Relaxed structures from a DFT study of Si on Al's site next to Y on Al's site in AlN (P63mc)

They can include metastable forms, forms that only their symmetry keeps from distorting, and reference structures, such as a clean host or a free molecule. Many lattices were held, and may come from another functional. Learned potentials proposed many of the starting structures, and made any amorphous part.

A supercell with the defect (34 Al, 36 N, 1 Si and 1 Y atoms, net moment 1 μB), relaxed in r2SCAN:
72
Lattice="-7.7678 -2.6908 -4.9789 7.7678 2.6908 -4.9789 4.6607 -8.0725 4.9789" pbc="T T T"
N -1.567 -0.919 -8.051
N 1.559 -0.884 -8.074
Al 0.009 -1.78 -7.472
N -1.576 -4.119 -5.703
N 1.524 -4.489 -5.567
N 3.106 -1.783 -5.594
N 0.033 -1.73 -5.576
N 4.695 0.857 -5.584
N 4.641 -4.487 -5.503
N -3.144 -1.92 -5.512
Al 1.616 -6.296 -4.977
Al 4.675 -6.29 -4.977
Al 3.08 -3.574 -4.99
Al 0.024 -3.497 -4.99
Al -1.573 -0.948 -4.974
Al 1.57 -0.861 -4.987
Al 4.654 -0.903 -4.988
Al 6.219 1.787 -4.981
Si -3.108 -3.701 -4.941
N 1.561 -6.276 -3.068
N 4.658 -6.319 -3.102
N 7.764 -6.295 -3.09
N -3.108 -3.559 -3.129
N -0.021 -3.582 -3.088
N 3.069 -3.558 -3.108
N -1.557 -0.895 -3.081
N 1.542 -0.88 -3.095
N 4.627 -0.89 -3.121
N 7.793 -0.87 -3.107
N -4.668 -6.278 -3.048
N 6.212 -3.576 -2.999
N -1.538 -6.292 -2.835
Al 4.592 -4.524 -2.556
Al 6.211 -1.711 -2.574
Al 3.104 -7.196 -2.485
Al 6.217 -7.168 -2.484
Al -4.669 -4.484 -2.504
Al 1.545 -4.476 -2.484
Al 7.826 -4.507 -2.523
Al -3.108 -1.77 -2.49
Al -0.002 -1.782 -2.496
Al 3.091 -1.773 -2.522
Al 9.313 -1.793 -2.494
Al 4.656 0.864 -2.465
Al -3.121 -7.177 -2.424
Al 0.028 -7.188 -2.42
Al -1.556 -4.481 -2.436
N 4.419 -4.659 -0.719
N 7.999 -4.608 -0.671
N -1.551 -9.845 -0.609
N 3.065 -7.252 -0.594
N 6.231 -7.148 -0.585
N 1.539 -4.453 -0.591
N 10.925 -4.494 -0.595
N 0.012 -1.779 -0.601
N 3.117 -1.704 -0.617
N 0.027 -7.194 -0.524
N -1.552 -4.472 -0.544
Y 6.155 -3.545 -0.077
Al -0.002 -8.996 0.014
Al -1.545 -6.283 0.009
Al 1.576 -6.257 -0.002
Al 4.607 -6.343 -0.016
Al 7.828 -6.308 0.002
Al 0.012 -3.564 -0.007
Al 3.129 -3.552 0.018
Al 1.539 -0.856 -0.012
N 1.583 -6.26 1.882
N 4.662 -6.265 1.891
N 7.788 -6.278 1.916
Al 3.116 -7.172 2.489
Al 6.216 -7.159 2.477

A supercell with the defect (34 Al, 36 N, 1 Si and 1 Y atoms, net moment 1 μB), relaxed in HSE06:
72
Lattice="-7.7678 -2.6908 -4.9789 7.7678 2.6908 -4.9789 4.6607 -8.0725 4.9789" pbc="T T T"
N -1.567 -0.919 -8.051
N 1.559 -0.884 -8.074
Al 0.009 -1.78 -7.472
N -1.58 -4.122 -5.698
N 1.523 -4.489 -5.566
N 3.107 -1.783 -5.595
N 0.033 -1.73 -5.576
N 4.695 0.857 -5.584
N 4.642 -4.486 -5.504
N -3.145 -1.922 -5.51
Al 1.616 -6.297 -4.977
Al 4.675 -6.29 -4.978
Al 3.08 -3.574 -4.992
Al 0.023 -3.496 -4.99
Al -1.573 -0.948 -4.974
Al 1.571 -0.862 -4.987
Al 4.654 -0.903 -4.989
Al 6.219 1.787 -4.981
Si -3.108 -3.695 -4.941
N 1.562 -6.276 -3.067
N 4.658 -6.319 -3.101
N 7.764 -6.294 -3.09
N -3.109 -3.557 -3.134
N -0.021 -3.583 -3.088
N 3.07 -3.558 -3.108
N -1.556 -0.894 -3.081
N 1.543 -0.881 -3.094
N 4.627 -0.89 -3.121
N 7.792 -0.87 -3.106
N -4.669 -6.279 -3.047
N 6.212 -3.575 -2.997
N -1.537 -6.294 -2.844
Al 4.591 -4.524 -2.555
Al 6.211 -1.71 -2.573
Al 3.104 -7.196 -2.485
Al 6.218 -7.168 -2.483
Al -4.668 -4.484 -2.507
Al 1.545 -4.476 -2.485
Al 7.826 -4.507 -2.522
Al -3.108 -1.769 -2.49
Al -0.002 -1.782 -2.496
Al 3.092 -1.773 -2.521
Al 9.312 -1.793 -2.493
Al 4.656 0.863 -2.465
Al -3.121 -7.176 -2.426
Al 0.028 -7.188 -2.421
Al -1.557 -4.483 -2.44
N 4.423 -4.657 -0.717
N 7.995 -4.605 -0.668
N -1.551 -9.845 -0.609
N 3.064 -7.253 -0.593
N 6.231 -7.148 -0.584
N 1.539 -4.453 -0.591
N 10.925 -4.494 -0.595
N 0.013 -1.779 -0.601
N 3.123 -1.704 -0.613
N 0.027 -7.193 -0.524
N -1.553 -4.473 -0.546
Y 6.154 -3.545 -0.08
Al -0.002 -8.995 0.014
Al -1.545 -6.283 0.01
Al 1.576 -6.257 -0.002
Al 4.606 -6.344 -0.016
Al 7.829 -6.308 0.002
Al 0.011 -3.565 -0.008
Al 3.129 -3.554 0.019
Al 1.541 -0.856 -0.013
N 1.583 -6.26 1.882
N 4.662 -6.266 1.891
N 7.789 -6.279 1.917
Al 3.116 -7.172 2.489
Al 6.216 -7.16 2.477

A supercell with the defect (34 Al, 36 N, 1 Si and 1 Y atoms, net moment 1 μB), relaxed in PBEsol:
72
Lattice="-7.7678 -2.6908 -4.9789 7.7678 2.6908 -4.9789 4.6607 -8.0725 4.9789" pbc="T T T"
N 1.559 -0.885 -8.074
N -1.566 -0.918 -8.048
Al 0.009 -1.782 -7.472
N -1.584 -4.127 -5.698
N 1.521 -4.491 -5.564
N 3.105 -1.783 -5.596
N 0.031 -1.732 -5.576
N 4.696 0.857 -5.58
N 4.642 -4.485 -5.504
N -3.144 -1.919 -5.51
Al 1.616 -6.295 -4.974
Al 4.677 -6.29 -4.979
Al 3.078 -3.574 -4.994
Al 0.022 -3.5 -4.988
Al -1.573 -0.947 -4.973
Al 1.57 -0.862 -4.987
Al 4.653 -0.904 -4.989
Al 6.219 1.788 -4.979
Si -3.107 -3.682 -4.939
N 1.562 -6.276 -3.066
N 4.659 -6.319 -3.101
N 7.763 -6.294 -3.091
N -3.11 -3.557 -3.132
N -0.023 -3.584 -3.086
N 3.069 -3.558 -3.108
N -1.558 -0.895 -3.081
N 1.541 -0.882 -3.094
N 4.625 -0.891 -3.12
N 7.793 -0.872 -3.107
N -4.669 -6.279 -3.046
N 6.212 -3.576 -2.998
N -1.538 -6.296 -2.855
Al 4.594 -4.522 -2.56
Al 6.21 -1.713 -2.576
Al 3.105 -7.194 -2.484
Al 6.218 -7.168 -2.482
Al -4.668 -4.483 -2.506
Al 1.544 -4.476 -2.486
Al 7.825 -4.506 -2.525
Al -3.11 -1.767 -2.485
Al -0.004 -1.783 -2.496
Al 3.091 -1.774 -2.518
Al 9.312 -1.794 -2.491
Al 4.657 0.864 -2.465
Al -3.121 -7.178 -2.43
Al 0.028 -7.188 -2.425
Al -1.561 -4.484 -2.446
N 4.426 -4.651 -0.716
N 7.994 -4.605 -0.668
N -1.548 -9.846 -0.609
N 3.066 -7.251 -0.592
N 6.232 -7.147 -0.583
N 1.541 -4.451 -0.592
N 10.925 -4.494 -0.594
N 0.013 -1.778 -0.6
N 3.131 -1.71 -0.608
N 0.028 -7.19 -0.525
N -1.554 -4.476 -0.547
Y 6.161 -3.547 -0.089
Al -0.002 -8.991 0.013
Al -1.545 -6.284 0.009
Al 1.578 -6.254 -0.004
Al 4.61 -6.342 -0.014
Al 7.827 -6.309 0.007
Al 0.009 -3.565 -0.011
Al 3.125 -3.555 0.022
Al 1.543 -0.857 -0.013
N 1.583 -6.26 1.882
N 4.661 -6.267 1.892
N 7.789 -6.28 1.919
Al 3.115 -7.173 2.489
Al 6.216 -7.161 2.477

A supercell with the defect (34 Al, 36 N, 1 Si and 1 Y atoms, net moment 1 μB), relaxed in RPBE:
72
Lattice="-7.7678 -2.6908 -4.9789 7.7678 2.6908 -4.9789 4.6607 -8.0725 4.9789" pbc="T T T"
N 1.559 -0.884 -8.074
N -1.567 -0.919 -8.049
Al 0.009 -1.781 -7.472
N -1.578 -4.124 -5.702
N 1.522 -4.491 -5.565
N 3.105 -1.783 -5.596
N 0.033 -1.73 -5.576
N 4.696 0.856 -5.581
N 4.641 -4.486 -5.502
N -3.145 -1.922 -5.509
Al 1.617 -6.295 -4.976
Al 4.677 -6.29 -4.979
Al 3.078 -3.573 -4.994
Al 0.025 -3.498 -4.988
Al -1.575 -0.951 -4.974
Al 1.571 -0.86 -4.987
Al 4.653 -0.905 -4.989
Al 6.218 1.788 -4.979
Si -3.108 -3.696 -4.939
N 1.562 -6.275 -3.067
N 4.659 -6.32 -3.101
N 7.762 -6.295 -3.09
N -3.109 -3.556 -3.128
N -0.023 -3.584 -3.087
N 3.068 -3.557 -3.109
N -1.557 -0.894 -3.081
N 1.541 -0.88 -3.094
N 4.624 -0.891 -3.12
N 7.794 -0.871 -3.107
N -4.669 -6.279 -3.046
N 6.212 -3.577 -3
N -1.537 -6.295 -2.843
Al 4.594 -4.522 -2.562
Al 6.211 -1.714 -2.579
Al 3.105 -7.195 -2.485
Al 6.218 -7.168 -2.482
Al -4.668 -4.483 -2.507
Al 1.545 -4.475 -2.485
Al 7.824 -4.506 -2.527
Al -3.11 -1.766 -2.487
Al -0.004 -1.782 -2.496
Al 3.09 -1.774 -2.52
Al 9.312 -1.793 -2.492
Al 4.657 0.863 -2.463
Al -3.122 -7.177 -2.427
Al 0.031 -7.189 -2.421
Al -1.56 -4.481 -2.441
N 4.423 -4.655 -0.719
N 7.996 -4.606 -0.669
N -1.549 -9.844 -0.61
N 3.064 -7.254 -0.593
N 6.233 -7.145 -0.582
N 1.541 -4.45 -0.591
N 10.926 -4.494 -0.595
N 0.012 -1.778 -0.601
N 3.122 -1.707 -0.612
N 0.03 -7.192 -0.522
N -1.552 -4.474 -0.544
Y 6.158 -3.547 -0.079
Al -0.001 -8.994 0.013
Al -1.544 -6.284 0.008
Al 1.579 -6.253 -0.004
Al 4.607 -6.345 -0.015
Al 7.829 -6.309 0.005
Al 0.011 -3.564 -0.01
Al 3.128 -3.551 0.021
Al 1.54 -0.855 -0.013
N 1.584 -6.259 1.882
N 4.662 -6.265 1.891
N 7.789 -6.278 1.918
Al 3.115 -7.172 2.488
Al 6.216 -7.16 2.475
